A (100) film of V2MnPd8 (about 13 Å thick (on the ordered crystal's own axes)) was studied in HSE06, where its density of states within about 0.2 eV of the Fermi energy equals 0.298 states/eV per atom, its spin polarization near the Fermi level equals 14.02 % and its highest spin magnetic moment among all atomic sites equals 4.472 Bohr magnetons.